Calculated properties

monoclinic BaSrCaWO6 (Cm) by r2SCAN → shortest W–O bond length 1.91 Å, shortest Ca–O bond length 2.28 Å, shortest Sr–O bond length 2.56 Å, shortest Ba–O bond length 2.64 Å
cubic Rb2UZrO6 (Fm-3m) by r2SCAN → shortest U–O bond length 2.10 Å, shortest Zr–O bond length 2.12 Å, shortest Rb–O bond length 2.99 Å
triclinic Zn3(HPO4)(SeO3)2·H2O (P-1) by r2SCAN → shortest H–O bond length 0.97 Å, shortest P–O bond length 1.53 Å, shortest Se–O bond length 1.70 Å, shortest Zn–O bond length 1.98 Å
cubic Sc12Ni6Cu (Im-3) by r2SCAN → Ni–Ni nearest-neighbor distance 2.35 Å, shortest Sc–Ni bond length 2.45 Å, shortest Sc–Cu bond length 3.11 Å
InGaSeS (P-3m1) by r2SCAN+rVV10 → shortest Ga–Se bond length 2.48 Å, shortest In–S bond length 2.51 Å
Ag4AuBr5 (R3m) by r2SCAN+rVV10 → shortest Au–Br bond length 2.60 Å, shortest Ag–Br bond length 2.65 Å
tetragonal SrLaSn2 (P4/mmm) by r2SCAN → shortest La–Sn bond length 3.45 Å, shortest Sr–Sn bond length 3.51 Å
tetragonal V4C (I41/amd) by r2SCAN → shortest V–C bond length 2.03 Å
tetragonal LaPt2SbAs (P4/nmm) by r2SCAN → shortest Pt–As bond length 2.53 Å, shortest Pt–Sb bond length 2.63 Å, shortest La–As bond length 3.34 Å
triclinic TiNb3(PO4)6 (P1) by r2SCAN+U → shortest P–O bond length 1.49 Å, shortest Nb–O bond length 1.94 Å, shortest Ti–O bond length 1.98 Å
Ca2MgSn (P4/mmm) by r2SCAN → shortest Ca–Mg bond length 3.35 Å, shortest Ca–Sn bond length 3.35 Å
tetragonal Sr2Pd4InSi3 (P-4m2) by r2SCAN → shortest Pd–Si bond length 2.44 Å, shortest Pd–In bond length 2.66 Å, shortest Sr–Pd bond length 3.27 Å
orthorhombic CaRhPtAl5 (Imm2) by r2SCAN → shortest Rh–Al bond length 2.37 Å, shortest Pt–Al bond length 2.43 Å, shortest Ca–Pt bond length 3.20 Å
monoclinic La2NiPdCu (P21/m) by r2SCAN → Ni–Ni nearest-neighbor distance 2.52 Å, shortest Ni–Cu bond length 2.58 Å, shortest Pd–Cu bond length 2.74 Å, shortest La–Ni bond length 2.85 Å
Mg2FeMoO6 (P1) by r2SCAN+U → shortest Mo–O bond length 1.85 Å, shortest Fe–O bond length 1.96 Å, shortest Mg–O bond length 2.00 Å
orthorhombic BaLa3Mn4O12 (Pmm2) by r2SCAN+U → shortest Mn–O bond length 1.96 Å, shortest La–O bond length 2.47 Å, shortest Ba–O bond length 2.63 Å
monoclinic Ba7PdAg4 (Cm) by r2SCAN → shortest Ba–Pd bond length 3.17 Å, shortest Ba–Ag bond length 3.31 Å
orthorhombic Ba2Au5Zn5 (Amm2) by r2SCAN → shortest Au–Zn bond length 2.59 Å, shortest Ba–Au bond length 3.36 Å
Zr2Mn3Ni4 (C2/m) by r2SCAN → Mn–Mn nearest-neighbor distance 2.40 Å, Ni–Ni nearest-neighbor distance 2.43 Å, shortest Zr–Ni bond length 2.70 Å
orthorhombic Mn4FeGe (Cmmm) by r2SCAN → shortest Mn–Fe bond length 2.59 Å, shortest Mn–Ge bond length 2.59 Å, Mn–Mn nearest-neighbor distance 2.59 Å
orthorhombic NiVO4 (Imma) by r2SCAN+U → shortest V–O bond length 1.68 Å, shortest Ni–O bond length 1.87 Å
monoclinic CuCrZrS4 (Cm) by r2SCAN → shortest Cu–S bond length 2.20 Å, shortest Cr–S bond length 2.41 Å, shortest Zr–S bond length 2.52 Å
cubic MgMn3F8 (Pm-3m) by r2SCAN+U → shortest Mg–F bond length 2.17 Å, shortest Mn–F bond length 2.23 Å
orthorhombic ScMnP (Pnma) by r2SCAN → shortest Mn–P bond length 2.45 Å, shortest Sc–P bond length 2.69 Å